r²SCAN+rVV10 gives CH4 adsorbed on bare Pd(111) (coverage 0.95 per nm², intact) a shortest bond from adsorbate H to surface Pd of 2.35 Å and a largest C-H bond length change upon adsorption of 0.013 Å.